crystal  space group  case  functional  remark  result
α-cristobalite SiO2(101) with 4.9 Q³ silanols/nm²  -  C atom (bonded to 3 H and C; one of 2 alike) of intact adsorbed InMe2(OiPr), areal coverage of 0.61 per square nanometer  PBEsol ΔSCF on r²SCAN+rVV10 geometries  not checked against measurements; at best metastable, as a reacted form is lower  core-level C 1s binding-energy shift (relative to C bonded to 3 H and C in gaseous InMe2(OiPr), a mean over 2 such atoms) 0.07 eV
alpha-Al2O3  R-3c  Li on Al's site, net spin 1 μB at charge -1 and 0 μB at charge -2  HSE06 hybrid DFT  such values missed their lab check  full width at half maximum of the emission band at 0 K for electron capture at charge -1 0.81 eV
free-standing (001) slab of polar orthorhombic (Pca21) Hf0.5Zr0.5O2 with 6 cation layers  -  polar axis along c, alternating Hf/Zr layers, 2 OH⁻ added to the positive face and 2 H⁺ to the negative face per 1×2 cell (53 Å²)  r²SCAN on r²SCAN+rVV10 geometries  not checked against measurements; rough, as the bare film leaves this phase  ΔE per surface charge pair added by H2O uptake, vs. the bare slab (negative if favorable) -0.941 eV
amorphous In-Ga-Zn oxide (In:Ga:Zn = 5:1:6)  -  In atom (neighbours O at 2.17, 2.18, 2.19, 2.21 and 2.31 Å; nearest metal Ga at 2.91 Å; 2.02 Å from the defect) at an O vacancy holding one H (charge 0; as H on metal; the missing O was bonded to 1 In, 1 Ga and 2 Zn; nearest metals Ga at 1.6 Å, In at 2.0 Å, Zn at 2.6 Å, Zn at 2.7 Å and Zn at 2.7 Å)  LAK on r²SCAN geometries  not checked against measurements; a learned potential made the glass; it may ionize in a larger cell; the isotropic part lacks core polarization; this form is never the stable one in HSE06  ¹¹⁵In Fermi contact hyperfine coupling 1608 MHz; smallest-magnitude principal value of the ¹¹⁵In hyperfine tensor 1550 MHz; A_mid(¹¹⁵In) (hyperfine principal value of intermediate magnitude) 1550 MHz; largest-magnitude principal value of the ¹¹⁵In hyperfine tensor 1725 MHz